DFT results

With r2SCAN meta-GGA, we obtain for Ba3Ga2Si3 (Cmcm) a ħω_p (intraband, unscreened) of 2.45 eV, an unscreened plasma energy (minimum over polarisation directions) of 1.90 eV, a lowest bulk plasmon energy of 11.12 eV, a solar-weighted absorptance of an optically thick sample of 54 %, a daylight transmission at 10 nm thickness of 36 % and a width of the hyperbolic region of 0.00 eV.